Simulation summary

compound, space group, case, theory, result, measured
Nb5Ni4Si4, I4/m, -, DFT-PBE, atomic volume 14.1 Å³/atom, -
cubic double perovskite Sr2MnWO6, -, -, DFT-r2SCAN, heat of formation -2.79 eV atom⁻¹, -
iridium, Im-3m, -, DFT-PBE, DOS near EF (about ±0.2 eV) 1.734 states/eV per atom; spin polarization around the Fermi energy -17.86 %; maximum local spin moment 0.479 μB; structural energy difference ΔE relative to the fcc phase 610.0 meV/atom, -
PtPdSi2, Pmn2_1, -, r2SCAN+rVV10, DOS near EF (about ±0.2 eV) 0.215 states/eV per atom, -
hexagonal sodium antimonide, P6_3/mmc, "ε_[1-100] = +1%, uniaxial", HSE06@PBE, calculated band gap 1.02 eV, "Na3Sb (hexagonal, Na3As type, P63/mmc): band gap 1.1 eV (n-type)"
TiSnTaS6, -, 2D sheet, SCAN, DOS near EF (about ±0.2 eV) 0.195 states/eV per atom, -
Na4Li2MnO4, P4_2/nmc, -, PBE+U, atomic volume 12.7 Å³/atom, -
molybdenum trioxide, -, "2D sheet, +1% in-plane uniaxial strain perpendicular to the shortest lattice vector, other dimensions fixed", DFT-r2SCAN, calculated minimum direct energy gap 3.294 eV, -
ordered Na0.25Li0.75H, Pmmm, +0.75% isotropic strain within the (100) plane, HSE06@PBE, calculated band gap 4.30 eV, -
Pb3ZrTi2O9, P4mm, +2% isotropic strain within the (001) plane, DFT-PBE, hole conductivity effective mass (directional harmonic mean) 0.542 mₑ, -
CaGdCuO4, I4mm, -, MACE-MPA-0 (machine-learned potential), VRH shear modulus G 64.77 GPa; Young's modulus E in the Hill approximation 170.1 GPa; C11 244.3 GPa; C12 62.85 GPa; C13 130.9 GPa; C33 244.5 GPa, -
RhCo, Pm-3m, -, DFT-PBE, heat of formation 0.16 eV atom⁻¹, -